compound  symmetry  case  functional  remark  result  expt.
Ge3Si  P-4m2  -  r2SCAN+rVV10  -  Wulff shape elongation 1.02; ECS flatness 1; relative area of the most exposed facet family in the Wulff construction 38 %; Wulff-averaged surface energy 1.363 J m⁻²; E_f of a 5 nm nanoparticle 0.238 eV/atom; sphericity of the Wulff shape 0.97  -
Cd3Zn2Se4S  Imm2  -  r2SCAN+rVV10  -  volume per atom 25 Å³ per atom  -
Al4SiO8  C2/m  -  HSE06  -  bulk modulus calculated with the HSE06 hybrid functional 205 GPa; shear modulus (HSE06) 119 GPa; Young's modulus calculated with HSE06 299 GPa  Al4SiO8 (mullite, Pbam): bulk modulus = 166.5 GPa (single crystal, 298 K, derived from single-crystal elastic constants, resonant ultrasound spectroscopy)
(01-11) Ni15ZnSi24 surface  P3m1  no spin  r²SCAN  -  surface energy σ 1.6 J m⁻²  -
ordered RhIn0.5Ga0.5  P4/mmm  -  PBEsol  -  ρ 10.94 g/cm3; signed distance to the hull of all other phases (positive above) 6 meV per atom; DOS(E_F) 0.31 per eV per atom  -
LaRhAs  I41md  -  r²SCAN  -  shear modulus 32 GPa; Young's modulus 88 GPa  -
NbMoN2  Pmmn  neutral N monovacancy (VN)  r²SCAN  -  vacancy-induced change in total magnetic moment 0.00 μB  -
(310) Fe5Sn surface  C2/m  -  r²SCAN  -  electron work function 4.5 eV  -
L12 Cu3Ag  -  interstitial N (N_i)  r²SCAN  -  E_bind (single N interstitial) -1.10 eV; relaxation volume of one N interstitial 7.6 Å³; Δμ_tot of the cell upon incorporation of a single N atom 0.00 μB  -
Sc3CoGa3  C2/m  -  r²SCAN  -  formation energy per atom -0.6 eV/atom  -
CdGaON  Pca21  -  r2SCAN+rVV10  -  incompressibility 152 GPa  -
NaMg4P3  P4/mmm  -  HSE06  -  calculated minimum direct band gap 1.80 eV  -
ZrSeS2  P21/m  -  HSE06  -  calculated E_gap 1.2 eV  -
BiSc3S6  C2/c  -  r2SCAN+rVV10  -  volume per atom 23 Å³ per atom  -
PuIn5  Cmmm  -  r²SCAN  -  ρ 8.88 g/cm3; E_coh 2.78 eV/atom; DOS(E_F) 0.66 per eV per atom  -
InAsO3  R3m  -  derived from a search for surface states (r2SCAN)  may differ on a face or cut of like energy; a learned potential puts a cut that couldn't be used 0.08 J/m² lower  surface-to-bulk band gap ratio (semilocal DFT) 91 %  -
ZnAlON  Pmn21  -  r2SCAN+rVV10  -  magnetic moment per atom 0.0 μ_B/atom  -
(210) CrCoGa2 surface  Fm-3m  -  r²SCAN  -  surface energy σ 1.5 J m⁻²  -
(01-12) 3R-AgScO2 surface  -  -  the study of adsorption in HSE06 (starting from r2SCAN's structures)  -  adsorption energy E_ads of H at the HSE06 level 0.37 eV  -
Y4Pt3Si  Pmm2  -  r²SCAN  -  ρ 9.02 g/cm3; signed distance to the hull of all other phases (positive above) 19 meV per atom; E_coh 5.99 eV/atom; DOS(E_F) 0.62 per eV per atom  -
HfTa2C3  Immm  -  r2SCAN+rVV10  100% if the elements aren't told apart  relative area of the most exposed facet family in the Wulff construction 67 %  -
Zr2CrFe3  Amm2  -  r²SCAN  -  volume per atom 15 Å³ per atom  -
Cu2HgSiSe3S  Cm  -  r²SCAN  -  volume per atom 22 Å³ per atom  -
RhCu4  R-3m  -  r²SCAN  the magnetic order is undecided  magnetic moment per atom 0.1 μ_B/atom  -
Ca2HgZnS4  I-42m  -  r²SCAN  -  volume per atom 27 Å³ per atom  -
Ag4SnSe5  P1  -  r2SCANh  -  calculated minimum direct band gap 1.60 eV; calculated SOC-corrected band gap 1.38 eV; ρ 5.76 g/cm3; signed distance to the hull of all other phases (positive above) 48 meV per atom  -
TbAl4  Imma  -  r²SCAN  -  ρ 4.70 g/cm3; signed distance to the hull of all other phases (positive above) 13 meV per atom; DOS(E_F) 0.25 per eV per atom  TbAl4 (phase not stated): density = 4.661 g/cm³ (X-ray density)
InAsTe3  R3m  -  r²SCAN  -  magnetic moment per atom 0.0 μ_B/atom  -
Cu2HgGeSe3S  Cm  -  r²SCAN  -  volume per atom 22 Å³ per atom  -
HfZr2N  Cmc21  element: Zr  r2SCAN, with a core hole  -  site-averaged zirconium 3d5/2 XPS binding energy calculated with a core hole 178.69 eV; maximum Zr 3d5/2 BE difference between sites 0.01 eV  -
Ta11PdSi24  C2  -  r²SCAN  -  volume per atom 14 Å³ per atom  -
Sr2Ag2Sn3  Cmcm  neutral Sn monovacancy (VSn)  r2SCAN+rVV10  -  vacancy-induced change in total magnetic moment 0.00 μB  -